{"compound": "SrPdF6", "space_group": "R-3", "system": "neutral F vacancy, 32-atom cell", "method": "PBEsol+DMFT", "largest lasting moment of a d shell in the paramagnet [μB]": 0.924, "largest instantaneous moment of a d shell [μB]": 1.184}
{"compound": "FeCr2Te4", "space_group": "C2/m", "system": "Bi substituting for Te (5-fold site), 1 in 16", "method": "PBEsol+DMFT", "largest lasting moment of a d shell in the paramagnet [μB]": 3.309, "largest instantaneous moment of a d shell [μB]": 3.547}
{"compound": "Mg5MnS6", "space_group": "C2/m, monoclinic", "system": "V(Mg) (q = 0) (site 2 of 3), 36-atom supercell", "method": "PBEsol+DMFT", "largest lasting moment of a d shell in the paramagnet [μB]": 4.793, "largest instantaneous moment of a d shell [μB]": 4.814}
{"compound": "Ir8Co", "space_group": "I4/mmm", "method": "PBEsol+DMFT", "largest lasting moment of a d shell in the paramagnet [μB]": 0.322, "largest instantaneous moment of a d shell [μB]": 1.546}
{"compound": "TiCr2", "space_group": "Fd-3m", "system": "In substituting for Ti, 1 in 8", "method": "PBEsol+DMFT", "largest lasting moment of a d shell in the paramagnet [μB]": 0.132, "largest instantaneous moment of a d shell [μB]": 1.987}
{"compound": "Nb2Fe3Co", "space_group": "R-3m, rhombohedral", "system": "Mn(Co), 1-in-4 replacement", "method": "PBEsol+DMFT", "largest lasting moment of a d shell in the paramagnet [μB]": 1.170, "largest instantaneous moment of a d shell [μB]": 2.384}
{"compound": "FeRhPdZn", "space_group": "F-43m, cubic", "method": "PBEsol+DMFT", "largest lasting moment of a d shell in the paramagnet [μB]": 2.904, "largest instantaneous moment of a d shell [μB]": 3.025}
{"compound": "KMnSbI6", "space_group": "P312, trigonal", "method": "PBEsol+DMFT", "largest lasting moment of a d shell in the paramagnet [μB]": 4.872, "largest instantaneous moment of a d shell [μB]": 4.885}